Computed values

Q: What does vdW-DF3-opt2 give for SnHf2S3Se3 (space group No. 146) (remark: doubtful: the gap is so narrow that the bands may be inverted)?
A: The electron effective mass is 0.57 m0.

Task: estimate the Stillinger-Weber (force field) result for Zn2CdSTe2 (space group No. 119) (-3% [001] uniaxial strain).
Answer: mean atomic volume 27 A^3/atom

Experimentally, Cd0.4Zn0.6O (alloy, wurtzite, P63mc) has an optical gap of 2.95 eV (direct, electrodeposited polycrystalline film, optical transmission).
Task: estimate the r2SCAN result for Zn3Cd2O5 (space group No. 119).
Answer: calculated E_gap 0.5 eV

Q: What does PET-MAD-S 1.6 (machine-learned potential) give for AgV2 (space group No. 69)?
A: The mean atomic volume is 15 A^3/atom.

Task: estimate the PBEsol result for ScNaTe2 (space group R3m).
Answer: min. optical phonon freq. at Γ (imag. as negative) 70.69 1/cm

Task: estimate the LDA+U result for PdV2SrS8 (space group No. 147).
Answer: electron effective mass 0.55 m0

Task: estimate the HSE12s result for TlNaTe2 (space group No. 115) (at the lattice parameters of NaInTe2).
Answer: calculated E_gap 0.8 eV

Q: What does PET-OMAD-S+D3(BJ) (machine-learned potential) give for Bi3S3O2 (space group No. 139) (-3% [100] uniaxial strain)?
A: The min. optical phonon freq. at Γ (imag. as negative) is 12.18 1/cm.

Task: estimate the WC result for ScBaSb (space group No. 129).
Answer: electronic density of states near the Fermi level (within about 0.2 eV) 1.392 states/eV per atom

Task: estimate the r2SCAN result for Cd3Mg5S6Se2 (space group P3m1).
Answer: calculated E_gap 1.7 eV

Task: estimate the TM result for Zn4FeMn (space group No. 123) (+1.6% [100] uniaxial strain).
Answer: electronic density of states near the Fermi level (within about 0.2 eV) 0.537 states/eV per atom, DOS spin polarization near EF -28.23 % and largest local magnetic moment (spin contribution) 3.088 μB

Task: estimate the HSE06 result for MgHgZn2S4 (space group R3m) (-2.4% biaxial strain in the (0001) plane).
Answer: mean atomic volume 21 A^3/atom

Q: What does r2SCAN+D3(BJ)-ATM give for Ga3ScO6 (space group R-3)?
A: The mean clamped-ion dielectric constant is 4.202, the directionally averaged long-wavelength refractive index is 2.050 and the optical birefringence (extraordinary minus ordinary) is -0.030.

Task: estimate the PBEsol result for Au4MnHf (space group No. 12).
Answer: min. optical phonon freq. at Γ (imag. as negative) 67.90 1/cm

Task: estimate the PET-OMat-S (machine-learned potential) result for Mg2CaSb2 (space group No. 164) (+0.5% [11-20] uniaxial strain).
Answer: E_strain 0.135 meV atom⁻¹ and applied uniaxial stress (σ > 0 for tension) 0.304 GPa

Experimentally, MgSe (Fm-3m) has a = 5.462 Å (rock salt) and a density of 4.21 g/cm³ (rock salt).
Task: estimate the r2SCAN result for rock-salt magnesium selenide.
Answer: lattice parameter a 5.464 Å, crystallographic density Dx 4.206 g cm⁻³, average nearest-neighbor distance 2.732 Å, minimum first-shell distance around Mg 2.732 Å and largest Mg–ligand distance in the first coordination shell 2.732 Å

Q: What does LDA+SOC give for NaIrS2 (space group R-3m)?
A: The electron effective mass is 0.38 m0.

Task: estimate the HSE06 result for Al3InN3As (space group No. 6).
Answer: electronic density of states near the Fermi level (within about 0.2 eV) 0.032 states/eV per atom

Task: estimate the PBEsol result for SrAl2S4 (space group Cccm) (on the lattice of SrAl2Se4).
Answer: calculated E_gap 3.3 eV

Q: What does r2SCAN give for RhRb3H6 (space group No. 225) (-1.6% [110] uniaxial strain)?
A: The E_strain is 0.483 meV atom⁻¹ and the applied uniaxial stress (σ > 0 for tension) is -0.592 GPa.

Task: estimate the PET-OMat-S (machine-learned potential) result for IrLuSi3 (space group No. 107).
Answer: bulk modulus B0 132 GPa

Q: What does r2SCAN give for Mg2Cd3O5 (space group Imm2)?
A: The crystallographic density Dx is 5.422 g cm⁻³, the average nearest-neighbor distance is 2.050 Å, the lattice parameter a is 3.399 Å, the b is 17.62 Å, the lattice constant c is 4.765 Å and the average distance between Cd and its 4 nearest neighbours is 2.191 Å.

Q: What does PBEsol give for Cd3MgS4 (space group No. 215) (-1.6% isotropic strain within the (001) plane)?
A: The min. optical phonon freq. at Γ (imag. as negative) is 51.26 1/cm.

Task: estimate the r2SCAN+SOC result for ZnZr5 (space group No. 123).
Answer: electronic density of states near the Fermi level (within about 0.2 eV) 1.232 states/eV per atom

Q: What does LDA give for NiCo3 (space group No. 221)?
A: The magnetic moment is 1.3 μ_B/atom.

Task: estimate the PBEsol result for Ba2ZrSnN4 (space group I-4).
Answer: C13 71.51 GPa, C33 69.34 GPa, C44 34.26 GPa, ν (Hill average) 0.352, longitudinal sound speed in the polycrystalline material 4.428 km s⁻¹ and shear sound speed (polycrystalline) 2.118 km s⁻¹

Task: estimate the HSE06 result for GaCoIrSc (space group No. 216).
Answer: min. optical phonon freq. at Γ (imag. as negative) 180.9 1/cm

Q: What does PBEsol give for Mg3Cd4Se2Te5 (space group No. 160)?
A: The min. optical phonon freq. at Γ (imag. as negative) is 16.62 1/cm.

Task: estimate the MS2 result for kesterite-type ZnAg2GeSe4.
Answer: mean atomic volume 25 A^3/atom

Q: What does LDA give for Cd6SeS3Te2 (space group No. 5) (remark: doubtful: it includes the strain energy of another functional's geometry)?
A: The enthalpy of formation is -0.5 eV per atom.

Task: estimate the PBEsol result for Al2PdPt3Y2 (space group No. 156) (remark: without LO-TO splitting).
Answer: highest Γ-point phonon frequency 303 1/cm

Task: estimate the r2SCAN+D3(BJ) result for Cd2AsBr (space group No. 122).
Answer: electron effective mass 0.11 m0